First-principles data

Within HSE06, Ti4O7 (P1) is found to have a calculated direct gap E_g^dir of 1.28 eV. IrO3Yb (Cmcm, No. 63) was studied in HSE06, where its calculated direct gap E_g^dir equals 1.87 eV.